Computed values

According to rev-vdW-DF2, Hf(HF)NF₂(ads) → HfNF₂(ads) + HF(ads) on mixed-terminated (Hf/N) HfN(100) (remark: a reactant or product has no intact minimum) has a Hf-F distance in the transition state (breaking bond) of 3.40 Å, a magnitude of the transition state's imaginary frequency (rigid slab) of 65 cm-1, a net Bader charge on the adsorbate in the transition state of -1.18 e and a zero-point correction to the forward barrier of -0.01 eV.